Simulation summary

orthorhombic Zr4C3O (No. 65) by r2SCAN (remark: 99% if the elements aren't told apart) => surface area fraction of the dominant form on the equilibrium crystal shape 66 %
orthorhombic MgZr2N3 (No. 62) by r2SCAN (remark: 88% if the elements aren't told apart) => surface area fraction of the dominant form on the equilibrium crystal shape 54 %
monoclinic CdIn4Sb4S (No. 8) by r²SCAN+rVV10 => surface area fraction of the dominant form on the equilibrium crystal shape 34 %
monoclinic SrLaMnTaO6 (No. 4) by r2SCAN => surface area fraction of the dominant form on the equilibrium crystal shape 16 %
orthorhombic Fe5Ir3 (No. 65) by r2SCAN (remark: 52% if the elements aren't told apart) => surface area fraction of the dominant form on the equilibrium crystal shape 33 %
tetragonal Hf5NbSi4 (No. 83) by r2SCAN (remark: 34% if the elements aren't told apart) => surface area fraction of the dominant form on the equilibrium crystal shape 19.2 %
orthorhombic Ru2Ir (No. 63) by r²SCAN+rVV10 (remark: 50% if the elements aren't told apart) => surface area fraction of the dominant form on the equilibrium crystal shape 35 %
triclinic Hf3SnO8 (No. 1) by r2SCAN => surface area fraction of the dominant form on the equilibrium crystal shape 23 %, ECS flatness 1.15
rhombohedral Fe6CoGe (No. 166) by r2SCAN (remark: 36% if the elements aren't told apart) => surface area fraction of the dominant form on the equilibrium crystal shape 24 %
wurtz-kesterite Ag2ZnSiS4 by r²SCAN+rVV10 => surface area fraction of the dominant form on the equilibrium crystal shape 38 %
tetragonal ordered Hf0.5Zr0.5 (No. 123) by r²SCAN+rVV10 (remark: 29% if the elements aren't told apart) => surface area fraction of the dominant form on the equilibrium crystal shape 22 %
Zr3SnO8 (P1) by r2SCAN => surface area fraction of the dominant form on the equilibrium crystal shape 23 %, ECS flatness 1.17
trigonal FeCo5 (No. 164) by r2SCAN (remark: 62% if the elements aren't told apart) => surface area fraction of the dominant form on the equilibrium crystal shape 32 %
HgCdSn2Sb4 (I-4) by r²SCAN+rVV10 (remark: 33% if the elements aren't told apart) => surface area fraction of the dominant form on the equilibrium crystal shape 18 %
MgZr5N6 (C2/m) by PBEsol (remark: 100% if the elements aren't told apart) => surface area fraction of the dominant form on the equilibrium crystal shape 67 %
orthorhombic ZrMnFe (No. 63) by r2SCAN (remark: 36% if the elements aren't told apart) => surface area fraction of the dominant form on the equilibrium crystal shape 27 %
rhombohedral Fe2Co2Ge (No. 166) by r2SCAN (remark: 60% if the elements aren't told apart) => surface area fraction of the dominant form on the equilibrium crystal shape 34 %
NaHf4N5 (I4/m) by r2SCAN (remark: 100% if the elements aren't told apart) => surface area fraction of the dominant form on the equilibrium crystal shape 64.1 %
enargite-type Cu3SbS4 by r²SCAN+rVV10 (remark: 39% if the elements aren't told apart) => surface area fraction of the dominant form on the equilibrium crystal shape 25 %
rhombohedral La4Mg3In (No. 166) by r²SCAN+rVV10 (remark: 76% if the elements aren't told apart) => surface area fraction of the dominant form on the equilibrium crystal shape 38 %
orthorhombic Tb3P2S (No. 71) by r²SCAN+rVV10 (remark: 98% if the elements aren't told apart) => surface area fraction of the dominant form on the equilibrium crystal shape 65 %
SmFe2Co2B (Cmm2) by r2SCAN (remark: 36% if the elements aren't told apart) => surface area fraction of the dominant form on the equilibrium crystal shape 19 %
tetragonal Fe6CoAl (No. 123) by r2SCAN (remark: 38% if the elements aren't told apart) => surface area fraction of the dominant form on the equilibrium crystal shape 22 %
Y2Si3O3N4 (P21) by r2SCAN => surface area fraction of the dominant form on the equilibrium crystal shape 34 %, degree of elongation of the equilibrium particle shape 1.14
tetragonal Ti3Ru4Si (No. 123) by r2SCAN (remark: 54% if the elements aren't told apart) => surface area fraction of the dominant form on the equilibrium crystal shape 31.7 %
Co4ZnGa11 (P2/m) by r²SCAN+rVV10 (remark: 52% if the elements aren't told apart) => surface area fraction of the dominant form on the equilibrium crystal shape 28 %